Calculated properties

formula, space group, case, theory, remark, result
WTiO4 (100) surface, "I-4m2, no. 119", 5.8 Å film, PBEsol, -, γ_surf 1.48 J m-2
As2Sb2SeTe5, -, sheet, PBEsol, doubtful, IP 4.77 eV